First-principles data

Crystal	System	Method	Remark	Energy relative to AbCaB CaBcA stacking [meV per unit cell]	Interlayer separation measured between the facing planes of atoms [Å]
a parallel bilayer of Sb2Te3 with its upper layer shifted 5/6 of the cell's long diagonal from AbCaB BcAbC stacking	sites lettered from the bottom, anions in capitals, AbCaB CaBcA is at 1/3	r²SCAN+rVV10	not checked against measurements	92.96	3.628